DFT results

Ag2HfCl6 (P-31m), sheet, 1 monolayer by r²SCAN+rVV10 → ionization potential (IP) 7.1 eV
Cu2InAlO4 (Pmma), neutral Al vacancy defect (VAl), 32-atom host supercell, chemical potentials taken from the elemental phases by DFT (r2SCAN) → E_form 9.8 eV
NiPS (Pca21), neutral S vacancy, 24-atom cell, from the pure elements by BLYP (remark: doubtful: it includes the strain energy of another functional's geometry) → E_form 0.7 eV
Cd2SnS2Se (P3m1), neutral S on the Sn site (SSn), 24-atom host supercell, chemical potentials taken from the elemental phases by DFT (LDA) (remark: doubtful: it includes the strain energy of another functional's geometry) → E_form 1.6 eV
PdNiSb4 (P2_1/c) by MACE-MPA-0 (machine-learned potential) → volume 22 A^3/atom
MgMnCr4Se8 (F-43m), neutral Mg interstitial, 28-atom cell by MS1 → net μ_spin per cell 36 Bohr magnetons, largest on-site spin moment 4.330 Bohr magnetons
iridium diphosphide (IrP2) (P2_1/c), (010) surface plane, film thickness 14.5 Å by HISS (remark: doubtful: it includes the strain energy of another functional's geometry) → specific surface energy 2.1 J/m2
CaNbBi2O8 (010) surface (Cmmm), film thickness 10.7 Å by hybrid DFT (HSE06) → calculated energy gap 0.0 eV
Zr5Ru (C2/m) by DFT (r2SCAN) → E_f -0.2 eV/atom
Rb4CuAu3O8 (Cm) by DFT-PBEsol (remark: doubtful: it relaxed to a cell whose proportions differ from the given one's by over 8%) → CBM effective mass 2.39 mₑ
InGa2AlSb4 (I-42m), B on the Al site (BAl), 1-in-5 replacement by hybrid DFT (HSE06) → calculated largest gap near E_F 0.885 eV, calculated energy separation between the highest filled and lowest empty states 0.885 eV
Nb5BGe3 (P63/mcm), neutral Nb vacancy (17-fold site), 36-atom cell, from the pure elements by MACE-MPA-0 (machine-learned potential) → E_form 2.7 eV